[PET-OMat-S (machine-learned potential)] BiInGe2P4 in I-4, No. 82: volume = 24.7 Å³ per atom
[PBE+D3(BJ)] GeMoN2F4 in Amm2, No. 38 (remark: doubtful): volume = 15.0 Å³ per atom
[PBEsol] Mg2AsF in R-3m, No. 166, external pressure of 10 GPa: volume = 14.4 Å³ per atom
[PET-OMat-S (machine-learned potential)] AlPtMo6 in Pm-3, No. 200, -3% [110] uniaxial strain: volume = 15.4 Å³ per atom